We ran r²SCAN+D3(BJ) on trigonal TiPtS₄ (P3̄m1) (at the lattice parameters of TiPtSe₄) (remark: without LO-TO splitting) and found that its highest optical phonon frequency at Γ is 326 cm⁻¹. We ran vdW-DF-cx on tetragonal Sn₄CdS₃Se₂ (I4mm) and found that its volume per atom is 24.8 Å3/atom. When Zr3Ir2RhAl3 (P-62m) is calculated with r2SCAN, the lattice parameter a is 7.143 Å, the cell parameter along the c axis is 3.513 Å, the theoretical density is 9.005 g/cm³ and the average nearest-neighbour interatomic distance is 2.655 Å. When tetragonal SrLa₂S₂F₄ (I4/mmm) (under biaxial strain of +0.5% in the (001) plane) is calculated with AM05, the strain energy is 0.284 meV per atom and the mean in-plane normal stress in the tension-positive convention is 0.733 GPa. We ran SOGGA on tetragonal ordered Mo₀.₅W₀.₅O₂ (P4/mmm) (remark: doubtful: a missing or small moment may come from starting with too little spin, or none) and found that its volume per atom is 9.7 Å3/atom. When Li2MgZnH6 (R3) is calculated with PBEsol, the bulk modulus B is 46 GPa. When BaCa3Al8 (P3m1) is calculated with OFR2, the volume per atom is 22.0 Å3/atom. When trigonal ordered CdSe₀.₅Te₀.₅ (P3m1) is calculated with r2SCAN (remark: without LO-TO splitting), the highest optical phonon frequency at Γ is 191 cm⁻¹.